## cubic Pa$_{3}$P$_{4}$ in I$\bar{4}$3d
PBEsol, quasi-harmonic to first order results
PBEsol mean coefficient of linear thermal expansion (CLTE) between 300 and 1000 K: 8.2 ppm/°C
α$_{L}$ (directional mean, 300 K, PBEsol): 7.3 ppm/°C
average Grüneisen parameter at 300 K (PBEsol): 1.53
thermal pressure coefficient αK_T at 300 K (PBEsol): 3.06 MPa/K